Calculated properties

When F diffusion along the Σ11 (113)[1-10] symmetric tilt grain boundary in bcc W is calculated with RPBE (remark: the same calculation in r2SCAN missed its lab check), the energy change on segregation from the lowest-energy site in bulk W (negative if energetically favourable) is -3.20 eV.